First-principles data

| compound | space group | system | method | remark | ¹³C isotropic hyperfine parameter a_iso [MHz] | b(¹³C) (where A∥ = a + 2b) [MHz] |
|---|---|---|---|---|---|---|
| 4H-silicon carbide | P6_3mc, no. 186 | Ti at an interstitial site (Ti_i), 4H polytype, charge +1, spin 3/2, about C3v symmetry, nucleus: C with 4 Si at 1.79 to 1.89 Å, 4.0 Å from the atom with the most spin, mean of 3 alike | r²SCAN on HSE06 geometries | in a test radical the isotropic part was over 25% off the all-electron value | 4.26 | 0.56 |